First-principles data

[PBEsol] KCaBiI6 (space group P312) (remark: without LO-TO splitting): top zone-centre optical mode = 183 1/cm
[PET-OMAD-S (machine-learned potential)] Au3In5Sb (space group Imm2) (remark: without LO-TO splitting): top zone-centre optical mode = 143 1/cm
[SevenNet-l3i5 (machine-learned potential)] NiAuSn2 (space group Pmmn) (remark: without LO-TO splitting): top zone-centre optical mode = 192 1/cm
[PBEsol] Sc3Pd2Zn3 (space group P-62m) (remark: without LO-TO splitting): top zone-centre optical mode = 260 1/cm